Crystal & Case & Theory & Remark & Result \\
\hline
clean Ru(0001) & reaction [CH3O3S]* + Ru(tmm)(CO)3 → [CH3O3S]Ru(tmm)(CO)2* + CO (Ru(tmm)(CO)3 = tricarbonyl(trimethylenemethane)ruthenium) at a full inhibitor layer of methanesulfonic acid (bound by MeSO3H → CH3SO3* + ½ H2; 5.7 per nm²), surface cell area 1.57 nm² & r²SCAN+rVV10 & not checked against measurements; a product has no bond to the surface, and might desorb & reaction energy to the adsorbed products, relative to the separated reactants 0.36 eV; energy of the separated products relative to the separated reactants 0.48 eV \\
Si(110) surface with H termination & reaction H* + H* → H2(g) (recombinative desorption) at two bonded surface atoms (Si-H and Si-H), 1.25 nm² supercell & HSE06-D3(BJ)//r²SCAN+rVV10 with a ωB97M-V cluster correction & not checked against measurements & ΔE_rxn (separated products) 2.32 eV; reaction energy ΔE before by-product desorption, products adsorbed 2.23 eV; E_des of the gaseous product 0.08 eV \\
*RhH(CO)₄ + *O → *RhH(CO)₃ + *CO₂ on Rh(111) & - & optB88-vdW//rev-vdW-DF2 & this method puts whole depositions too far uphill; a bond is so stretched that an adsorbate may be little more than its pieces & reaction energy E_rxn, non-interacting separate adsorbates -0.21 eV \\
the reaction C2H6* → C2H5* + H* on Al-terminated RuAl(100) & - & r²SCAN+rVV10//rev-vdW-DF2 & not checked against measurements & reaction energy E_rxn, non-interacting separate adsorbates 0.27 eV \\
reaction Al(CH3CH(CH2)CH3)* + H* → Al* + CH3CH(CH3)CH3* on Al-terminated θ-CuAl2(001) & - & RPBE//rev-vdW-DF2 & this method puts whole depositions too far uphill & reaction energy E_rxn, non-interacting separate adsorbates -0.58 eV \\
TiCl₄(ad) + Al(CH₃CH(CH₂)CH₃)2(ad) → TiCl₃(ad) + Al(CH₃CH(CH₂)CH₃)2Cl(ad) on Al₃Ti(110) (Al-terminated) & - & optB88-vdW//rev-vdW-DF2 & this method puts whole depositions too far uphill & reaction energy E_rxn, non-interacting separate adsorbates 0.33 eV \\
a-Si₃N₄ slab terminated by NH₂ (4.3 nm⁻²) and NH (4.3 nm⁻²) & reaction [CHO2]* + MoCl5 → Cl* + [CHO2]MoCl4 at a full inhibitor layer of HCOOH (bound by HCOOH + NH2* → CHO2* + NH3; 4.3 per nm²), less one molecule per cell,, surface cell area 1.16 nm² & optB88-vdW//r²SCAN+rVV10 & not checked against measurements; its edge-sharing tetrahedra may be unusually reactive; one patch of a glass that a learned potential made; the slab has a lower form & reaction energy to the adsorbed products, relative to the separated reactants -0.30 eV \\
breakdown of CH₂CCHCH already adsorbed on iridium (111) into C₂H₂* and CH₂C* & - & optB88-vdW//rev-vdW-DF2 & not checked against measurements & reaction energy E_rxn, non-interacting separate adsorbates -0.25 eV \\
loss of one H atom from adsorbed CH₂CHCH₂O to the Cu(111) surface, leaving CH₂CHCHO* and H* & - & RPBE//rev-vdW-DF2 & not checked against measurements & reaction energy E_rxn, non-interacting separate adsorbates 0.28 eV \\
TiN(111) terminated by a full O overlayer where the next N plane would sit, with one H per three O & reaction O-H* + Ru(chd)(CO)3 → O-Ru(CO)3(chd·H)* (Ru(chd)(CO)3 = tricarbonyl(1,3-cyclohexadiene)ruthenium), surface cell area 0.93 nm² & rev-vdW-DF2//r²SCAN+rVV10 & not checked against measurements & reaction energy to the adsorbed products, relative to the separated reactants -0.37 eV \\
a-SiO₂ (4.1 OH/nm²) & reaction [C5H13O2Si]* + Ru(PhEt)(Et-chd) → [C5H13O2Si]Ru(PhEt)* + Et-chd (Ru(PhEt)(Et-chd) = (1-ethyl-1,4-cyclohexadiene)(ethylbenzene)ruthenium) at a full inhibitor layer of trimethoxy(propyl)silane (bound by Si(nPr)(OMe)3 + H* → SiC5H13O2* + CH4O; 2.8 per nm²), surface cell area 1.45 nm² & optB88-vdW//r²SCAN+rVV10 & not checked against measurements; one patch of a glass that a learned potential made; the slab has a lower form & energy of the separated products relative to the separated reactants 2.30 eV \\
a-HfO₂ (6.7 OH/nm²) & reaction O-H* + Hf(MeCp)2Me(OMe) → O-Hf(MeCp)2Me* + MeOH (Hf(MeCp)2Me(OMe) = methoxo(methyl)bis(methylcyclopentadienyl)hafnium) at a full inhibitor layer of bis(dimethylamino)dimethylsilane (bound by SiMe2(NMe2)2 + H* → SiC4H12N* + C2H7N; 1.7 per nm²), less one molecule per cell,, surface cell area 1.19 nm² & r²SCAN+rVV10 & not checked against measurements; a spectator ligand has slipped on or left its metal; one patch of a glass that a learned potential made & reaction energy to the adsorbed products, relative to the separated reactants -0.43 eV \\
the reaction CH3C(O)2CHC(CH)O* + O* → CH3C(O)2CHC(C)O* + OH* on Mo(110) & - & rev-vdW-DF2 & not checked against measurements & reaction energy E_rxn, non-interacting separate adsorbates 0.80 eV \\
the reaction Ti(N(CH3)2)* → Ti(CH3NCH2)* + H* on Al-terminated γ-TiAl(110) & - & r²SCAN+rVV10//rev-vdW-DF2 & this method puts whole depositions too far uphill; the energy of spin polarization is rev-vdW-DF2's; the slab's lower magnetic state isn't used & reaction energy E_rxn, non-interacting separate adsorbates -0.40 eV \\
bare W(110) & reaction Si2Cl6 → Si2Cl3* + Cl* + Cl* + Cl* (in which further bonds part too), 1.13 nm² cell & r²SCAN+rVV10 & not checked against measurements; other bonds change too & ΔEr for forming the adsorbed products from the non-interacting reactants, with the surface annealed -6.22 eV \\
splitting of chemisorbed SiF₂I into adsorbed SiFI and a fluorine adatom on Si-terminated CoSi₂(111) & - & RPBE//rev-vdW-DF2 & not checked against measurements & reaction energy E_rxn, non-interacting separate adsorbates 0.32 eV \\
reaction Ru(PF3)* → Ru* + PF3* on Ru/Si-terminated CsCl-type RuSi(110) & - & optB88-vdW//rev-vdW-DF2 & this method puts whole depositions too far uphill & reaction energy E_rxn, non-interacting separate adsorbates 0.14 eV \\
a-Al₂O₃ (7.2 OH/nm²) & reaction O-H* + AlMe2(OiPr) → O-AlMe2* + iPrOH (AlMe2(OiPr) = isopropoxodimethylaluminium) at a full inhibitor layer of aniline (bound by aniline + OH* → C6H6N* + H2O; 4.5 per nm²), less one molecule per cell,, surface cell area 1.11 nm² & ωB97M-V//r²SCAN+rVV10 & not checked against measurements; one patch of a glass that a learned potential made; the slab has a lower form & reaction energy to the adsorbed products, relative to the separated reactants -1.08 eV; energy of the separated products relative to the separated reactants 0.03 eV \\
a-Ta₂O₅ (4.7 OH/nm²) & reaction Hf(OiPr)4 → Hf(OiPr)3* + OiPr* (Hf(OiPr)4 = tetraisopropoxohafnium), surface cell area 1.27 nm² & HSE06-D3(BJ)//r²SCAN+rVV10 & not checked against measurements; one patch of a glass that a learned potential made; the slab has a lower form & reaction energy to the adsorbed products, relative to the separated reactants -3.20 eV \\
splitting of chemisorbed AlBrCl into adsorbed AlCl and a bromine adatom on Al-terminated Al₃Ta(110) & - & r²SCAN+rVV10//rev-vdW-DF2 & this method puts whole depositions too far uphill & reaction energy E_rxn, non-interacting separate adsorbates 0.57 eV \\
bond cleavage in Mo(PF₃)₅* yielding Mo(PF₃)₄* and PF₃* on a hexagonal MoSi₂(10-11) surface terminated by Si atoms & - & optB88-vdW//rev-vdW-DF2 & this method puts whole depositions too far uphill & reaction energy E_rxn, non-interacting separate adsorbates -0.44 eV \\
*Mo(NH₃)(CO)₃ → *Mo(NH₃)(CO)₂ + *CO on β-Mo₂N(001) (Mo/N-terminated) & - & rev-vdW-DF2 & this method puts whole depositions too far uphill; the surface itself rearranges & reaction energy E_rxn, non-interacting separate adsorbates -0.57 eV \\
reaction cyclo[CH(SiCl2)CHCHCHCH]* → (Cp)* + SiCl2* on Si-terminated ZrSi2(021) (axes c < a < b) & - & rev-vdW-DF2 & not checked against measurements & reaction energy E_rxn, non-interacting separate adsorbates -0.34 eV \\
Cu₂O(100) slab with 5.6 bridge-bonded OH per nm² (native Cu oxide model) & reaction Ru(acac)2(CO)2 → Ru(acac)2(CO)* + CO (Ru(acac)2(CO)2 = bis(acetylacetonato)dicarbonylruthenium), surface cell area 1.43 nm² & optB88-vdW//r²SCAN+rVV10 & not checked against measurements & reaction energy to the adsorbed products, relative to the separated reactants -0.05 eV; energy of the separated products relative to the separated reactants 0.08 eV; product desorption energy 0.12 eV \\